{"compound": "methylated silica glass (SiCOH) with three Si atoms for every two methyl groups (simulation cell Si₂₇C₁₈O₄₅H₅₄)", "system": "reaction Si-CH3 + H2 → Si-H + CH4 of one molecule with one Si-CH3 bond, at one 1.84 Å Si–C linkage selected for a low-energy saddle point, target Si bonded to 3 O and 1 C, leaving C to 3 H and 1 Si, with Si–C–X angles of 110°, 111° and 112°", "method": "PBE0-D3(BJ) on r²SCAN+rVV10 geometries", "remark": "barely checked against measurements; the glass is a bond-switching model; other bonds change too; probably about 0.2 eV too low, to judge by coupled cluster on molecules", "transition-state energy (relative to the free gas and the empty glass) [eV]": 2.92, "activation barrier (from the molecule's lowest state beside the bond) [eV]": 3.05}
{"compound": "Cu₂O(100) surface bearing 5.6 bridging OH groups per nm², representing the native oxide of copper", "system": "reaction Ru(tmm)(CO)3 → Ru(tmm)(CO)2* + CO (Ru(tmm)(CO)3 = tricarbonyl(trimethylenemethane)ruthenium) at a full inhibitor layer of ethanol (bound by EtOH + OH* → C2H5O* + H2O; 5.6 per nm²), less one molecule per cell,, lateral cell area: 1.43 nm²", "method": "r²SCAN+rVV10", "remark": "not checked against measurements", "transition-state energy (relative to the separated reactants) [eV]": 1.65, "activation barrier (from the adsorbed state) [eV]": 2.29, "shift of the transition-state energy by the inhibitor (inhibited less uninhibited surface, each at its best site) [eV]": 1.19, "reaction energy (from the separated reactants to the adsorbed products) [eV]": 0.49, "reaction energy (from the separated reactants to the separated products) [eV]": 1.90}